HSE run on La2Re3O9 (space group #74) finished: formation enthalpy = -2.18 eV/atom
r²SCAN run on NaBe3AlC2H2 (space group P63mc) finished: computed electronic band gap = 1.00 eV
r2SCAN+rVV10 run on Y3RuSb6 (space group #4) finished: formation enthalpy = -0.86 eV/atom
r²SCAN run on Be4Mo2CN4 (space group #160) finished: crystal density = 5.47 g/cm3, energy above the convex hull of competing phases = 104 meV per atom, cohesion energy = 5.65 eV/atom
r2SCAN+U run on manganese nitrate (Mn(NO3)2) (space group #205) finished: formation enthalpy = -0.80 eV/atom; vs experiment: Mn(NO3)2 (phase not stated): formation enthalpy -576.3 kJ/mol (298 K)
r²SCAN run on Tl4O(CO3) (space group #11) finished: magnetic moment = 0.00 Bohr magnetons per atom
r2SCAN+rVV10 run on BaBiVO5 (space group Cm) finished: formation enthalpy = -2.52 eV/atom
r²SCAN run on Lu2Ta3ReRu9Sn5 (space group I-4m2) finished: formation enthalpy = -0.46 eV/atom
r²SCAN run on Mg2Sc2Ti5V6N15 (space group C2/m) finished: computed electronic band gap = 0.00 eV
r²SCAN run on Sc2GaO4 (space group #7) finished: atomic volume = 12.7 Å3/atom
r2SCAN+rVV10 run on Nb2VS4 (space group Pmma) finished: incompressibility = 108 GPa
r2SCAN+rVV10 run on zinc arsenide (Zn3As2) (space group #137), spin polarization neglected finished: crystal density = 5.74 g/cm3, cohesion energy = 2.43 eV/atom; vs experiment: Zn3As2 (D5_9, tetragonal, P42/nmc): density 5.578 g/cm³
r2SCAN+U run on NiVO3 (space group Cc) finished: rigidity modulus = 91 GPa, Young's modulus of elasticity = 236 GPa
r²SCAN run on VMn4B3 (space group #140) finished: incompressibility = 211 GPa
HSE run on Ba2Fe3O7 (space group #160) finished: computed electronic band gap = 4.21 eV
r2SCAN+rVV10 run on Na2HgGe (space group #63) finished: formation enthalpy = -0.19 eV/atom